Task: estimate the r²SCAN result for Cu₈Sb (I4/mmm, No. 139).
Answer: colour CIELAB (L*) 84, colour CIELAB (a*) 6, colour CIELAB (b*) 7 and colour CIELAB (C*) 9

Q: What does r2SCAN+rVV10 give for CaGa₂Te₄ (I-4, No. 82)?
A: The field gradient Vzz (Ca) is 1.84 ×10²¹ V/m², the field gradient's asymmetry (Ca) is 0.00, the quadrupole coupling size (Ca) is 1.81 MHz, the highest NQR line (Ca) is 0.388 MHz, the field gradient Vzz (Te) is -29.9 ×10²¹ V/m² and the field gradient's asymmetry (Te) is 0.72.

Task: estimate the r²SCAN result for BaPd₂In₂Ga (P4/mmm, No. 123) (remark: metallic, and in good metals electrons carry most of the heat).
Answer: bulk over shear modulus 2.30, longitudinal sound speed 3.61 km/s, transverse sound speed 1.90 km/s, mean sound speed 2.12 km/s, Debye temperature 218 K and minimum lattice thermal conductivity 0.49 W/(m K)

Q: What does r²SCAN give for MgCoSi (Pnma, No. 62)?
A: The plasma frequency is 3.54 eV, the rms Fermi velocity is 3.52 ×10⁵ m/s, the resistivity times mean free path is 14.7 ×10⁻¹⁶ Ω m², the lowest plasma frequency is 3.02 eV, the highest plasma frequency is 4.39 eV and the resistivity times mean free path along best axis is 9.92 ×10⁻¹⁶ Ω m².